Zn-Cu-Ir-Sn compound ZnCuIr4Sn4 [C2/m]
functional: optPBE-vdW
energy of formation: -0.11 eV/atom